First-principles data

ZnFeP2O7 (P21/c) by r2SCAN+U => O 2p electron count per atom (filled states) 5.0, occupied O 2p band center relative to the valence band maximum -4.75 eV
C8H18N3S3V (P21) by r2SCAN+rVV10 => C 2p electron count per atom (filled states) 2.9, occupied C 2p band center relative to the valence band maximum -5.99 eV, S 3p electron count per atom (filled states) 4.4, occupied S 3p band center relative to the valence band maximum -2.24 eV
tetragonal AuCl (I4₁/amd) by r2SCAN+rVV10 => Au 5d electron count per atom (filled states) 9.6, occupied Au 5d band center relative to the valence band maximum -3.15 eV, Cl 3p electron count per atom (filled states) 5.4, occupied Cl 3p band center relative to the valence band maximum -4.31 eV
tetragonal Pt₉InAl₂ (P4/mmm) by r2SCAN => Pt 5d electron count per atom (filled states) 9.0, centroid of the occupied Pt 5d PDOS (EF = 0) -3.45 eV, In 5s electron count per atom (filled states) 1.2, centroid of the occupied In 5s PDOS (EF = 0) -6.20 eV, In 5p electron count per atom (filled states) 2.1, centroid of the occupied In 5p PDOS (EF = 0) -4.73 eV
tetragonal CoRuAl₂ (P4/mmm) by r2SCAN => Co 3d electron count per atom (filled states) 8.0, centroid of the occupied Co 3d PDOS (EF = 0) -1.37 eV, Ru 4d electron count per atom (filled states) 7.7, centroid of the occupied Ru 4d PDOS (EF = 0) -2.32 eV, Al 3p electron count per atom (filled states) 2.1, centroid of the occupied Al 3p PDOS (EF = 0) -3.85 eV
orthorhombic La₄RhPt₃ (Pmm2) by r2SCAN => La 5d electron count per atom (filled states) 2.1, centroid of the occupied La 5d PDOS (EF = 0) -2.62 eV, La 4f electron count per atom (filled states) 0.2, centroid of the occupied La 4f PDOS (EF = 0) -2.36 eV, Rh 4d electron count per atom (filled states) 8.4, centroid of the occupied Rh 4d PDOS (EF = 0) -2.18 eV
tetragonal RbK₂TeF (P4/mmm) by r2SCAN+rVV10 => Te 5p electron count per atom (filled states) 5.3, occupied Te 5p band center relative to the valence band maximum -0.56 eV, F 2p electron count per atom (filled states) 5.8, occupied F 2p band center relative to the valence band maximum -4.22 eV
hexagonal ScZrNi₄In₂ (P-6m2) by r2SCAN => Sc 3d electron count per atom (filled states) 1.9, centroid of the occupied Sc 3d PDOS (EF = 0) -1.96 eV, Zr 4d electron count per atom (filled states) 3.1, centroid of the occupied Zr 4d PDOS (EF = 0) -2.30 eV, Ni 3d electron count per atom (filled states) 8.9, centroid of the occupied Ni 3d PDOS (EF = 0) -1.79 eV